First-principles data

According to r²SCAN+rVV10, an S atom (in F2S, which has no bond to the surface; bonded to 2 F; accepting an H bond from O) of reacted SF4 (split into F2S (with no bond to the surface) and 2 × F (on Si)) on Si(100)-(2×1), with one OH and one H on each dimer, and every OH on the same side of the row (coverage 0.85 per nm²) (remark: the surface is metastable, as it has a lower form; other products may be lower) has a d(S–F) of 1.60 Å, an acceptor···H separation in the H bond accepted from O–H of 2.32 Å and a height along the surface normal, measured from the adsorbate-free slab's topmost heavy atom of 2.2 Å.

At the HSE06 ΔSCF on r²SCAN geometries level, an O atom (neighbours Ga at 1.86 Å (which has 4 O), Zn at 1.95 Å (4 O), Zn at 1.97 Å (4 O), Zn at 2.00 Å (4 O)) in a-InGaZnO (In:Ga:Zn = 1:1:2) (pristine, quenched model 7) (remark: not checked against measurements; a learned potential made the glass) shows an O 1s XPS binding energy shift vs. the mean over O atoms in the defect-free film of 0.36 eV.

At the optB88-vdW//rev-vdW-DF2 level, HCOOH* → CHOH* + O* on Mo(321) precovered with 1.2 C₆H₆/nm² (cell cross-section 1.67 nm^2) (remark: not checked against measurements) shows a reaction energy E_rxn, non-interacting separate adsorbates of -1.22 eV.

At the rev-vdW-DF2//r²SCAN+rVV10 level, the reaction CH3* + H* → CH2* + H2(g) (elimination from an adsorbed fragment; the group's H leaves with the other site's H) at two neighbouring top atoms (In-CH3 and In-H) on (0001) surface of InN, hydrogen-terminated away from the reaction site (H coverage of 3/4 monolayer, surface supercell of 1.30 nm²) (remark: not checked against measurements) shows a ΔE to the non-interacting products (reaction energy) of 1.44 eV, a best-site reaction energy, products separated of 1.38 eV, a pre-desorption reaction energy (to adsorbed products) of 1.34 eV and a product desorption energy of 0.10 eV.